First-principles data

FeCo(110) contact to ZnSe(110); r2SCAN+rVV10 with HSE06 band edges (remark: this method failed a lab check: a barrier's change between two metals on one substrate); barrier height Φ_Bn: 0.356 eV; barrier height Φ_Bp: 1.99 eV
Rh2Si in contact with BeTe(110); r2SCAN with HSE06 band edges (remark: this method failed a lab check: a barrier's change between two contacts on one III–V crystal; this method failed a lab check: a barrier's change between two nitrides or other such compounds on Si or Ge); barrier height Φ_Bn: 1.92 eV; barrier height Φ_Bp: 0.489 eV
PtSb(10-10) contact to orthorhombic perovskite BaTiO3(010); r2SCAN+rVV10 with HSE06 band edges (remark: this method failed a lab check: a barrier's change between two metals on one substrate); barrier height Φ_Bn: 0.619 eV; barrier height Φ_Bp: 2.90 eV
YCu5(0001) contact to Mg3Sb2(10-11); r2SCAN+rVV10 with HSE06 band edges (remark: this method failed a lab check: a barrier's change between two metals on one substrate); barrier height Φ_Bn: 0.0555 eV; barrier height Φ_Bp: 0.462 eV
1L-PdSe2 contacted by Nb2CS2; r2SCAN+rVV10 with HSE06 band edges (remark: this method failed a lab check: a barrier's change between two contacts, against spectra); barrier height Φ_Bn: 1.73 eV; barrier height Φ_Bp: 0.511 eV
Fe(110) contact to Zr3GeO8(103); r2SCAN+rVV10 with HSE06 band edges (remark: this method failed a lab check: a barrier's change between two metals on one substrate); barrier height Φ_Bn: 1.50 eV; barrier height Φ_Bp: 4.21 eV
Sb in contact with InGaAs2(001); r2SCAN with HSE06 band edges (remark: this method failed a lab check: a barrier's change between two contacts on one III–V crystal; this method failed a lab check: a barrier's change between two nitrides or other such compounds on Si or Ge); barrier height Φ_Bn: -0.221 eV; barrier height Φ_Bp: 0.740 eV
Mo2B(101) contact to AlN(11-20); r2SCAN+rVV10 with HSE06 band edges (remark: this method failed a lab check: a barrier's change between two metals on one substrate); barrier height Φ_Bn: 2.38 eV; barrier height Φ_Bp: 3.27 eV
1L-PtTe2 contacted by Cu(110); r2SCAN+rVV10 with HSE06 band edges (remark: this method failed a lab check: a barrier's change between two contacts, against spectra); barrier height Φ_Bn: 0.700 eV; barrier height Φ_Bp: -0.0493 eV
1L-Sb2Te3 contacted by Ag(100); r2SCAN+rVV10 with HSE06 band edges (remark: this method failed a lab check: a barrier's change between two contacts, against spectra); barrier height Φ_Bn: -0.298 eV; barrier height Φ_Bp: 1.03 eV
Ti2O(10-10) contact to P2O5(100); r2SCAN+rVV10 with HSE06 band edges (remark: this method failed a lab check: a barrier's change between two metals on one substrate); barrier height Φ_Bn: 1.63 eV; barrier height Φ_Bp: 5.97 eV
A15 W(110) contact to KNbO3(010); r2SCAN+rVV10 with HSE06 band edges (remark: this method failed a lab check: a barrier's change between two metals on one substrate); barrier height Φ_Bn: -0.109 eV; barrier height Φ_Bp: 3.40 eV
YH2(111) contact to SrO(100); r2SCAN+rVV10 with HSE06 band edges (remark: this method failed a lab check: a barrier's change between two metals on one substrate); barrier height Φ_Bn: 1.29 eV; barrier height Φ_Bp: 3.49 eV
PtSn(10-10) contact to 4H SiC(11-20); r2SCAN+rVV10 with HSE06 band edges (remark: this method failed a lab check: a barrier's change between two metals on one substrate); barrier height Φ_Bn: 1.71 eV; barrier height Φ_Bp: 1.43 eV
Pt(110) contact to Ag2GeO3(001); r2SCAN+rVV10 with HSE06 band edges (remark: this method failed a lab check: a barrier's change between two metals on one substrate); barrier height Φ_Bn: 0.422 eV; barrier height Φ_Bp: 0.817 eV
P63/mmc Ti(10-11) on F-43m ZnS(110); r2SCAN+rVV10 with HSE06 band edges (remark: this method failed a lab check: a barrier's change between two metals on one substrate); barrier height Φ_Bn: 1.00 eV; barrier height Φ_Bp: 2.40 eV [measured: Ti on ZnS: Schottky barrier for electrons 1.1 eV (300 K)]
Nb3Se4(10-10) contact to CaSb2O6(10-11); r2SCAN+rVV10 with HSE06 band edges (remark: this method failed a lab check: a barrier's change between two metals on one substrate); barrier height Φ_Bn: 1.20 eV; barrier height Φ_Bp: 3.61 eV
Pt(110) contact to ZnSe(110); r2SCAN+rVV10 with HSE06 band edges (remark: this method failed a lab check: a barrier's change between two metals on one substrate); barrier height Φ_Bn: 1.22 eV; barrier height Φ_Bp: 1.12 eV [measured: Pt on ZnSe: Schottky barrier for electrons 1.4 eV (300 K, vacuum cleaved, photoresponse)]
Pm-3n Nb3Te(100) on I41/amd TiO2(112); r2SCAN+rVV10 with HSE06 band edges (remark: this method failed a lab check: a barrier's change between two metals on one substrate); barrier height Φ_Bn: 0.191 eV; barrier height Φ_Bp: 3.40 eV
amorphous Sc2O3 on GaN; r2SCAN with hybrid band edges (remark: a learned potential made the glass; this method failed a lab check: barrier for electrons); conduction band discontinuity ΔE_c (positive if higher in Sc2O3): 1.55 eV [measured: the interface of GaN with Sc2O3: conduction band offset 2.1 eV (Sc2O3's edge is the higher, plasma-enhanced MBE film, XPS)]
Cr(110) bonded to polar orthorhombic hafnia-structured ZrO2(210); r2SCAN+rVV10 with HSE06 band edges; barrier height Φ_Bn: 1.64 eV
Ti2AlC(0001) contact to cubic C(110), fit 4; r2SCAN+rVV10 with HSE06 band edges (remark: this method failed a lab check: a barrier's change between two metals on one substrate); barrier height Φ_Bn: 4.55 eV; barrier height Φ_Bp: 0.759 eV
1L-SnSe contacted by RhTe2; r2SCAN+rVV10 with HSE06 band edges (remark: this method failed a lab check: a barrier's change between two contacts, against spectra); barrier height Φ_Bn: 1.31 eV; barrier height Φ_Bp: 0.236 eV
1L-ZrS2 contacted by Bi(0001); r2SCAN+rVV10 with HSE06 band edges (remark: this method failed a lab check: a barrier's change between two contacts, against spectra); barrier height Φ_Bn: 0.247 eV; barrier height Φ_Bp: 1.74 eV